Relaxed structures from a DFT study of Al on Si's site near the interface of SiO2 on the polar faces of Al0.25Ga0.75N

They can include metastable forms and reference structures, such as a clean host or a free molecule. Learned potentials proposed many of the starting structures, and made any amorphous part.

A periodic cell (Al41Ga118H12N150O146Si65, net moment 1 μB), relaxed in HSE06:
532
Lattice="11.0371 11.4701 0 -11.9201 11.4701 0 0.8757 -0.6175 24.9292" pbc="T T T"
N -2.968 7.167 0.475
N -3.431 18.65 0.486
N 1.861 20.3 0.453
N -6.854 11.056 0.592
N -2.072 4.143 0.71
N 0.174 6.414 0.745
N -6.052 7.923 0.685
N 5.422 7.916 0.748
N 4.638 11.049 0.673
N -2.501 15.611 0.672
N 2.857 17.176 0.731
N -0.274 17.9 0.715
N 3.307 5.692 0.789
N -0.67 9.544 0.84
N -3.69 10.303 0.848
N 0.617 14.832 0.826
N -5.671 16.355 0.767
N 5.805 16.357 0.755
N 1.044 3.376 0.881
N 7.785 10.313 0.885
N 1.478 11.824 0.861
N -10.038 11.875 0.886
N -1.501 12.58 0.9
N -4.675 13.36 0.861
N 6.79 13.371 0.896
N -1.164 21.023 0.857
N -1.108 1.122 0.952
N -7.768 14.141 0.969
N 3.709 14.143 0.992
N 2.369 8.758 1.078
Ga -1.162 7.696 1.239
Ga -7.378 9.289 1.215
Ga -3.872 16.862 1.247
Ga -1.619 19.17 1.237
Ga -3.442 5.405 1.254
Ga -4.248 8.492 1.298
Ga 7.237 8.499 1.341
Al -10.423 10.053 1.29
Ga -5.119 11.54 1.347
Ga -8.172 12.299 1.33
Ga -0.747 16.142 1.33
Ga 1.486 18.493 1.274
Ga -2.463 2.386 1.432
Ga -0.324 4.677 1.363
Al 5.034 6.152 1.433
Ga 1.899 6.921 1.419
Ga 4.184 9.309 1.389
Al 1.065 10.056 1.381
Al -1.967 10.831 1.399
Ga 6.366 11.56 1.395
Ga 3.314 12.299 1.374
Al 0.198 13.084 1.432
Ga -2.871 13.835 1.379
Ga 2.362 15.428 1.435
Al 4.584 17.636 1.378
Al 0.592 1.641 1.478
Ga 2.801 3.932 1.459
Al 9.491 10.845 1.458
Ga -5.99 14.622 1.508
Ga 5.478 14.64 1.516
N -3.435 5.444 3.247
N -1.195 7.712 3.225
N -7.365 9.219 3.218
N -3.87 16.908 3.239
N -1.637 19.18 3.215
N 0.668 21.444 3.207
N 0.633 1.633 3.339
N -0.304 4.676 3.311
N 5.019 6.206 3.323
N -4.311 8.474 3.251
N 7.173 8.471 3.284
N 1.097 9.987 3.289
N -2.022 10.783 3.285
N 9.454 10.784 3.329
N -5.138 11.549 3.297
N 6.348 11.556 3.341
N -8.186 12.312 3.298
N 3.296 12.316 3.334
N 0.208 13.103 3.304
N -2.927 13.859 3.328
N -0.737 16.147 3.275
N 4.572 17.684 3.279
N 1.538 18.477 3.258
N 2.822 3.978 3.388
N 1.972 6.968 3.376
N 4.151 9.224 3.352
N 8.541 13.868 3.371
N -5.995 14.662 3.419
N 5.478 14.673 3.429
N 2.374 15.462 3.367
Ga -2.084 4.203 3.938
Ga 0.149 6.462 3.924
Ga -2.96 7.216 3.897
Al -6.047 7.983 3.862
Al 5.453 7.967 3.93
Al 2.392 8.746 3.931
Ga -0.704 9.492 3.886
Ga -3.806 10.266 3.9
Ga 7.673 10.266 3.939
Ga -6.894 11.009 3.919
Ga -9.963 11.787 3.886
Ga 1.516 11.8 3.917
Ga -1.577 12.578 3.909
Ga 9.89 12.585 3.944
Ga 0.598 14.894 3.941
Ga -2.513 15.662 3.913
Al -5.58 16.429 3.935
Al 5.887 16.445 3.925
Al 2.828 17.216 3.909
Ga -0.267 17.939 3.871
Ga -3.39 18.677 3.905
Al 1.951 20.222 3.884
Ga -1.127 20.959 3.869
Ga 1.037 3.425 3.965
Al 3.28 5.719 3.967
Ga 4.596 11.03 3.981
Ga -4.689 13.329 3.961
Ga 6.779 13.344 3.99
Ga -7.781 14.107 3.96
Ga 3.691 14.126 3.962
N -2.951 7.242 5.85
N -6.057 8.023 5.774
N 5.435 8.009 5.824
N -0.705 9.505 5.828
N -9.974 11.803 5.83
N -1.59 12.574 5.848
N -5.579 16.431 5.826
N 5.891 16.443 5.82
N 2.798 17.224 5.811
N -0.247 17.914 5.845
N 1.97 20.204 5.81
N -1.135 20.974 5.815
N 1.002 3.437 5.894
N -2.033 4.21 5.883
N 3.25 5.739 5.855
N 0.182 6.443 5.885
N 2.412 8.731 5.851
N -3.847 10.304 5.861
N 7.633 10.301 5.893
N -6.871 11.001 5.883
N 4.609 11.01 5.929
N 1.503 11.811 5.851
N 9.886 12.576 5.876
N -4.715 13.3 5.897
N 6.758 13.307 5.921
N -7.794 14.108 5.896
N 3.68 14.119 5.899
N 0.559 14.907 5.871
N -2.468 15.675 5.861
N -3.384 18.706 5.855
Al 1.934 6.97 6.439
Al -7.328 9.248 6.447
Ga -2.044 10.778 6.448
Ga -2.926 13.858 6.447
Al -0.729 16.16 6.447
Al 1.493 18.449 6.419
Ga 0.625 1.614 6.481
Ga 2.789 3.942 6.473
Al -0.292 4.686 6.47
Ga -3.394 5.462 6.52
Ga 5.029 6.23 6.528
Ga -1.177 7.74 6.475
Ga -4.299 8.505 6.491
Ga 7.194 8.498 6.516
Al 4.155 9.246 6.47
Ga 1.057 10.027 6.464
Ga 9.444 10.774 6.455
Al -5.145 11.549 6.476
Al 6.338 11.555 6.503
Ga -8.212 12.3 6.481
Ga 3.263 12.313 6.497
Ga 0.176 13.091 6.476
Ga 8.549 13.864 6.465
Ga -6.01 14.645 6.491
Ga 5.463 14.66 6.493
Ga 2.342 15.429 6.453
Ga -3.826 16.922 6.518
Ga 4.576 17.717 6.498
Ga -1.604 19.205 6.461
Ga 0.623 21.495 6.457
N -0.292 4.66 8.349
N 1.934 6.951 8.338
N -0.732 16.134 8.331
N 1.493 18.431 8.322
N 0.657 1.573 8.422
N 2.814 3.91 8.402
N -1.201 7.77 8.415
N -7.295 9.228 8.36
N 4.188 9.227 8.377
N -10.405 10.09 8.421
N 1.067 10.091 8.423
N -2.037 10.766 8.383
N 9.45 10.763 8.388
N -5.154 11.573 8.372
N 6.328 11.576 8.393
N -8.242 12.349 8.434
N 3.233 12.354 8.445
N 0.208 13.047 8.416
N -2.936 13.851 8.366
N 8.544 13.853 8.382
N -6.047 14.693 8.443
N 5.428 14.7 8.443
N 2.368 15.391 8.385
N -1.634 19.237 8.405
N -3.439 5.443 8.471
N 5.071 6.238 8.511
N -4.342 8.481 8.455
N 7.146 8.476 8.473
N -3.877 16.907 8.469
N 4.622 17.717 8.49
Ga 0.118 6.459 8.939
Ga 2.385 8.757 8.906
Al -7.797 14.14 8.939
Al 3.676 14.151 8.93
Ga -0.317 17.928 8.935
Ga 1.947 20.228 8.913
Ga 1.036 3.386 9.044
Ga -2.06 4.164 9.023
Ga 3.284 5.676 9.034
Ga -3.816 10.279 8.996
Ga 7.67 10.279 9.001
Ga -6.911 11.036 9.019
Ga 4.567 11.038 9.021
Al -9.958 11.835 9.048
Al 1.511 11.835 9.044
Ga -1.609 12.568 8.971
Ga 9.875 12.569 8.974
Ga -4.704 13.374 9.014
Ga 6.772 13.382 9.019
Ga 0.593 14.859 9.033
Ga -2.497 15.629 9.013
Ga 2.84 17.154 9.025
Ga -2.964 7.24 9.104
Al -6.052 8.006 9.146
Ga -0.698 9.537 9.08
Al -5.592 16.415 9.142
Al 5.881 16.426 9.132
Ga -3.394 18.702 9.104
Ga -1.134 21.003 9.076
Al 5.431 8.003 9.155
N 2.363 8.683 10.83
N -7.832 14.194 10.773
N 3.641 14.201 10.761
N -2.045 4.107 10.932
N 0.155 6.489 10.859
N -3.782 10.291 10.912
N 7.702 10.291 10.912
N -1.621 12.585 10.871
N 9.862 12.587 10.875
N -2.484 15.572 10.922
N -0.281 17.954 10.857
N 1.922 20.158 10.851
N 0.992 3.312 10.988
N 3.207 5.722 11.012
N -2.944 7.246 11.04
N -6.945 11.02 11.005
N 4.528 11.025 11.011
N -9.925 11.857 10.998
N 1.543 11.854 10.989
N -4.662 13.383 10.96
N 6.814 13.388 10.962
N 0.55 14.778 10.977
N 2.764 17.193 11.007
N -3.377 18.706 11.04
N -6.134 8.079 11.137
N 5.348 8.08 11.14
N -0.648 9.581 11.074
N -5.605 16.401 11.103
N 5.871 16.41 11.091
N -1.087 21.048 11.074
Al 1.878 6.953 11.152
Al 1.438 18.422 11.167
Ga -0.282 4.678 11.525
Ga -2.044 10.83 11.539
Ga 9.439 10.832 11.535
Ga -5.124 11.581 11.505
Ga 6.354 11.585 11.496
Ga -8.113 12.467 11.49
Ga 3.347 12.471 11.453
Al 0.105 13.007 11.549
Al -2.896 13.837 11.543
Al 8.58 13.84 11.543
Ga -0.721 16.14 11.519
Al 0.551 1.541 11.554
Ga 2.752 3.893 11.643
Al 3.938 9.332 11.631
Ga -10.298 10.049 11.564
Ga 1.18 10.041 11.577
Ga -6.096 14.548 11.566
Ga 5.379 14.562 11.556
Ga 2.307 15.362 11.64
Ga -3.321 5.412 11.655
Ga -1.145 7.74 11.733
Ga -4.26 8.542 11.677
Ga 7.226 8.538 11.666
Al -7.532 9.334 11.652
Ga -3.756 16.873 11.658
Ga -1.582 19.205 11.735
Ga 4.97 6.221 11.8
Ga 4.528 17.691 11.798
O -6.841 13.453 13.015
O 4.642 13.525 13.01
O -8.783 9.732 13.111
O 2.609 9.719 13.065
O 0.237 0.959 13.17
H 2.809 3.796 13.166
O -0.213 12.418 13.164
O -2.609 13.607 13.234
O 8.866 13.606 13.233
H 2.356 15.257 13.164
O -0.112 5.185 13.252
H -0.945 7.865 13.252
O -4.996 11.403 13.274
O 6.504 11.383 13.259
O -0.546 16.617 13.254
H -1.367 19.316 13.253
O -2.8 5.283 13.373
O -3.963 8.924 13.444
O 7.567 8.909 13.425
O -3.231 16.716 13.374
O 4.944 6.102 13.63
O 4.508 17.544 13.627
O -2.408 11.046 13.709
O 9.093 11.047 13.712
Si -1.628 12.554 13.941
Si 9.856 12.564 13.942
Si -3.992 10.417 14.022
Si 7.518 10.4 14.002
Si -1.414 5.275 14.181
Si -1.845 16.705 14.186
Si -6.724 13.75 14.623
Si 4.767 13.821 14.609
O 3.254 7.747 14.689
Si -8.482 9.285 14.696
Si 2.949 9.322 14.652
O 2.807 19.174 14.668
O 4.328 10.139 14.786
O -5.557 14.896 14.761
O 5.918 14.978 14.761
Si 4.111 6.393 14.976
O -7.101 10.052 14.954
Si 3.671 17.83 14.973
O -8.204 14.194 15.095
O -1.328 4.029 15.197
O 2.983 5.246 15.24
O -1.417 6.583 15.17
O 3.29 14.202 15.151
O -1.759 15.472 15.22
O 2.529 16.698 15.23
O -1.847 18.016 15.172
O -0.856 1.484 15.473
O -4.567 10.493 15.542
O 6.9 10.458 15.503
O -6.323 12.501 15.549
O 5.25 12.555 15.455
O -1.302 12.927 15.476
O 1.146 3.255 15.64
O 1.792 9.616 15.741
Si 5.366 10.977 15.704
O 0.706 14.69 15.695
Si 2.681 3.751 15.786
O -9.609 9.566 15.823
Si 2.233 15.221 15.825
O -3.757 5.629 15.895
Si -6.105 10.938 15.863
O -4.2 17.065 15.878
Si -0.415 2.981 15.979
Si -0.863 14.414 16.008
Si -4.826 15.554 16.059
Si 6.667 15.584 16.07
O 5.015 6.586 16.345
Si -2.562 6.701 16.286
Si -3.006 18.14 16.272
O -6.473 6.562 16.351
O -2.894 8.288 16.527
O 8.611 8.268 16.49
O -0.687 9.782 16.559
O -1.018 21.108 16.62
O -3.806 14.494 16.728
O 7.697 14.52 16.717
Si 0.827 9.413 17.051
O -6.024 15.741 17.136
O 4.83 10.692 17.176
O 5.482 15.742 17.167
Si 0.5 20.865 17.157
Si 9.45 9.393 17.315
Si -2.085 9.451 17.33
O 2.981 3.732 17.352
O -6.556 10.622 17.373
O 2.512 15.279 17.393
O -0.846 3.106 17.545
O 0.788 7.879 17.64
O -2.994 10.758 17.65
O 8.618 10.764 17.562
O -1.323 14.515 17.57
Si 5.534 5.754 17.67
O -2.046 6.201 17.735
Si 5.115 17.228 17.685
O -2.51 17.66 17.736
O 0.607 19.412 17.912
Si -2.399 3 18.046
Si -2.88 14.442 18.067
O -10.099 10.538 18.239
O 1.324 10.47 18.196
O -4.594 6.282 18.508
O 6.86 6.267 18.5
Si 3.042 4.599 18.692
O 4.318 5.601 18.713
Si 4.916 11.157 18.705
O 1.713 5.524 18.786
O -1.608 8.987 18.811
O 8.493 13.079 18.827
Si 2.64 16.085 18.763
O 3.916 17.091 18.752
O -2.091 20.389 18.82
Si -3.075 5.79 18.915
Si -6.586 11.061 18.926
Si 8.022 11.548 18.872
O -3.084 13.076 18.878
Si -3.544 17.25 18.913
Si 1.248 7.066 18.996
Si -3.507 11.534 18.995
O 6.442 11.518 18.995
O 4.055 12.507 18.964
O 1.34 17.025 18.981
O -2.903 4.179 19.051
O -7.495 12.399 19.107
O -3.37 15.641 19.054
O -5.074 11.451 19.267
Si 0.898 18.549 19.28
O 2.555 7.903 19.396
O 4.433 9.848 19.498
Si 1.237 11.025 19.738
O 3.251 3.446 19.8
O -7.096 9.775 19.795
Si -10.303 11.089 19.764
O 2.846 14.903 19.83
O 2.035 1.163 19.974
O 1.712 12.555 19.957
Si 3.145 13.328 20.035
O 2.131 19.286 20.017
Si -8.42 13.344 20.067
O 0.086 6.947 20.155
Si -1.534 9.871 20.175
Si 9.874 9.85 20.152
O 8.577 10.792 20.196
O -0.288 10.883 20.219
O 11.119 10.869 20.174
O -2.58 6.508 20.266
Si 3.3 9.023 20.285
O -2.83 10.813 20.278
O -3.064 17.964 20.273
O -0.393 18.397 20.274
Si -8.261 9.119 20.716
O 2.153 10.106 20.696
O -9.413 10.248 20.816
Si -1.283 7.14 21.007
Si -1.798 18.615 21.041
O -1.455 8.724 21.29
O -1.977 20.205 21.299
O 3.965 13.348 21.423
O 3.868 8.272 21.544
O -7.655 13.383 21.49
O 5.325 11.207 22.14
O -6.126 11.277 22.11
O -7.862 8.678 22.236
O -1.375 6.471 22.518
Si -6.739 12.668 22.588
Si 4.828 12.659 22.583
O -1.896 17.964 22.556
Al 3.087 8.073 23.027
O 5.431 4.508 23.249
O 1.613 7.24 23.212
O -5.362 8.641 23.172
O 6.012 8.647 23.238
O 4.914 15.658 23.248
O 0.013 4.269 23.321
O 6.051 13.433 23.327
O -0.467 15.808 23.266
O 1.119 18.782 23.257
O -1.293 1.92 23.408
O -2.675 4.144 23.421
O 2.769 4.626 23.43
O -4.087 6.245 23.387
O 7.346 6.291 23.442
O 1.202 11.832 23.362
O -1.533 13.372 23.368
O -5.617 13.536 23.369
O -3.14 15.487 23.379
O 2.319 16.161 23.365
O 1.527 0.864 23.532
Ga -5.472 10.383 23.523
O 4.235 18.078 23.55
Si -2.517 6.719 23.649
O -2.781 8.305 23.568
O 8.65 8.36 23.588
Ga 5.961 10.392 23.6
O 10.301 10.351 23.649
O -3.723 10.895 23.588
O 7.714 10.911 23.644
Si 2.26 19.849 23.56
Ga 1.205 5.572 23.683
O 4.463 6.785 23.712
O -9.479 9.856 23.702
O -1.153 10.293 23.651
O -7.823 12.13 23.736
Ga -4.914 15.244 23.74
Ga 6.591 15.195 23.724
Ga 0.763 17.044 23.687
Si -3.008 18.257 23.69
Si -1.26 3.464 23.824
Si -5.326 7.233 23.837
O 2.906 9.656 23.777
Ga -0.526 11.973 23.844
O 3.711 12.26 23.759
Si -1.68 14.91 23.782
Ga -0.217 0.59 23.901
Si 4.165 5.128 23.938
Si 6.093 7.258 23.92
Si 3.77 16.543 23.86
Si -2.629 9.828 24.008
Si 8.833 9.872 24.046
Si 2.505 11.198 24.013
Si -9.219 11.408 24.06
H 0.197 8.984 24.745
H 1.556 14.24 24.734
H 1.951 2.756 24.787
H -3.839 12.709 24.768
H 7.627 12.715 24.802
H -0.344 20.509 24.768
H 4.64 13.531 24.906
H -6.791 13.56 24.885
